Simulation summary

A Zn atom (bonded to 4 O; 3.05 Å from the defect) at interstitial H (charge +1; as a hydroxyl; nearest metals Zn at 2.3 Å, In at 2.7 Å, In at 2.7 Å, In at 2.8 Å and Zn at 3.0 Å) in amorphous InGaZnO4 (cooled at 3 K/ps) was studied in LAK on r2SCAN geometries (remark: such values missed their lab check; a learned potential made the glass), where its ⁶⁷Zn NMR quadrupolar coupling parameter C_Q equals 28.9 MHz.